Simulation summary

hexagonal Zr6FeSn2 (P-62m); PBEsol; formation energy -0.46 eV/atom
tetragonal Pb4SnSe2Te3 (I4mm); r2SCAN; hole mass (harmonic mean over directions) 0.161 m_e
cubic KSrRhH6 (F-43m); PBEsol; Poisson's ratio (Hill average) 0.262; longitudinal speed of sound in a polycrystal 4.238 km/s; transverse speed of sound in a polycrystal 2.405 km/s; elastic Debye temperature 343.0 K
tetragonal Mg2HfPd9 (P4/mmm), Cd dopant on a Mg site (Cd_Mg), substituted fraction x = 1/4; r2SCAN; lattice constant a 3.963 Å; lattice constant c 11.88 Å; mean distance from the doped site to its 12 nearest neighbours 2.820 Å; change in volume per atom 0.811 %
tetragonal CuIn4(001) surface (P4/nbm), film thickness 17.3 Å; SG4; density of states within about 0.2 eV of the Fermi level 0.467 states/eV per atom
monoclinic FeCo2AlC (P2/m); HISS (remark: doubtful: the cell isn't fully relaxed); density of states within about 0.4 eV of the Fermi level 0.111 states/eV per atom; spin polarisation near the Fermi level 37.68 %; largest spin moment on one atom 2.673 μB
tetragonal Sr2IrCu3Ga4 (P-4m2), neutral interstitial Xe (Xe_i), periodic cell with 30 atoms; HSE06; density of states within about 0.4 eV of the Fermi level 0.338 states/eV per atom
tetragonal La5NS4(110) surface (I4/mmm), film thickness 11.5 Å; r2SCAN; surface energy 0.54 J/m2
Ga5AlN2P4 (Cm), neutral P-on-Ga antisite (site 1 of 5), 36-atom cell, from the pure elements; HSE06 (remark: doubtful: it includes the strain energy of another functional's geometry); formation energy 3.05 eV
tetragonal Hf2Co2Au(100) surface (P4/mbm), film thickness 3.5 Å; PBEsol (remark: doubtful); spin polarisation near the Fermi level -17.32 %
monoclinic Pd2SnTe3Se3 (Cm), neutral Pd-site vacancy (V_Pd) (site 1 of 2), 27-atom simulation cell, with respect to the elemental phases; r2SCAN (remark: doubtful: it includes the strain energy of another functional's geometry); formation energy 1.49 eV
cubic perovskite SrSiO3, Se dopant on an O site (Se_O), substituted fraction x = 1/24; SevenNet-0 (machine-learned potential); substitution energy 5.49 eV
rhombohedral Lu2ScAlO6 (R3), neutral O self-interstitial (O_i), periodic cell with 40 atoms; HSE06; computed widest gap near the Fermi level 5.696 eV; computed gap between filled and empty levels 5.696 eV
ZrVS4 (Pc), (010) surface, 18.1 Å film; r2SCAN; mean distance to the nearest neighbour 2.359 Å; distance between the film's outermost nuclei 18.00 Å; shortest distance between two atoms 2.154 Å
trigonal RaMnTeO6 (P312), neutral interstitial Xe (Xe_i), 27-atom simulation cell, with respect to the elemental phases; mBEEF (remark: doubtful: it includes the strain energy of another functional's geometry); formation energy 5.11 eV
monoclinic SrPb2O2Cl2 (C2/m); r2SCAN+rVV10; lattice constant a 13.24 Å; lattice constant b 3.885 Å; lattice constant c 8.109 Å; density 6.008 g/cm³; mean distance to the nearest neighbour 2.469 Å; mean distance from Cl to its 2 nearest neighbours 2.872 Å
cubic K2NbSnO6 (Fm-3m), neutral Nb-site vacancy (V_Nb), 40-atom simulation cell, with respect to the elemental phases; r2SCAN+rVV10; formation energy 21.23 eV
monoclinic Ba2VO4 (P21/c), Cl dopant on an O site (Cl_O) (site 3 of 4), substituted fraction x = 1/16; HSE06 (remark: doubtful: it includes the strain energy of another functional's geometry); substitution energy 2.35 eV
hexagonal-diamond Ge, substitutional N (N_Ge), substituted fraction x = 1/48; r2SCAN; lattice constant a 3.965 Å; lattice constant c 6.559 Å; mean distance from the doped site to its 4 nearest neighbours 2.122 Å; change in volume per atom -2.006 %
hexagonal CrGe(10-10) surface (P6/mmm), film thickness 18.6 Å; PBEsol; density of states within about 0.2 eV of the Fermi level 0.826 states/eV per atom
cubic V2MoMn(110) surface (F-43m), film thickness 4.2 Å; r2SCAN; surface energy 2.94 J/m2
Pt3Ni5Ge3Si5 (Cm), Ru substituting for Ni (next to 3 Ge, 3 Ni, 1 Pt and 3 Si), 1 in 10; r2SCAN; substitution energy -0.35 eV
rhombohedral BaGdO2 (R-3m); PBEsol; formation energy -2.86 eV/atom
orthorhombic BaSO4(001) surface (Pnma), film thickness 7.1 Å; r2SCAN; surface energy 0.40 J/m2
Ti3GeN2 (P63/mmc), C substituting for N, 1 in 16; r2SCAN; lattice constant a 3.005 Å; lattice constant c 17.86 Å; mean distance from the doped site to its 6 nearest neighbours 2.107 Å; change in volume per atom 0.327 %
monoclinic ordered HfSe1.5Te0.5 (Pm); r2SCAN+D3(BJ); formation energy -1.40 eV/atom
KClF2 (R-3m); LDA; volume 21.0 Å³/atom
NbV4Pt5 (P4/mmm), Fe substituting for Pt (site 3 of 3), 20% Fe; r2SCAN; lattice constant a 2.714 Å; lattice constant c 18.96 Å; mean distance from the doped site to its 12 nearest neighbours 2.553 Å; change in volume per atom -3.267 %
hexagonal Na3Ba3As2Bi (P-62m); PBEsol; elastic Debye temperature 218.6 K
monoclinic NiAg2Cu2Ir2 (Cm); MS-PBEl (remark: doubtful: it includes the strain energy of another functional's geometry); formation energy 0.37 eV/atom
tetragonal ordered AlP0.5As0.5(110) surface (I-42d), film thickness 3.9 Å; HSE06; mean distance to the nearest neighbour 2.320 Å; distance between the film's outermost nuclei 2.524 Å; shortest distance between two atoms 2.285 Å
KCrOsO6 (P312), (11-20) surface, 7.6 Å film; PBEsol+DMFT (remark: not the ground state); computed band gap 0.29 eV